Calculated properties

Task: estimate the HSE result for B₂La (P6/mmm).
Answer: calculated band gap 0.00 eV

Task: estimate the HSE result for a (010) film of Fe2C (about 10 Å thick, with Mn for the outermost Fe).
Answer: calculated band gap 0.00 eV

Task: estimate the HSE result for the (010) surface of CoIr₂Sc₃ (Cmmm) (13.4 Å thick).
Answer: calculated band gap 0.00 eV

Task: estimate the HSE06+D3(BJ) result for an isolated sheet of BrCa₂FeO₃ (P4/nmm) (1 ML) (remark: not the ground state; doubtful).
Answer: calculated band gap 1.20 eV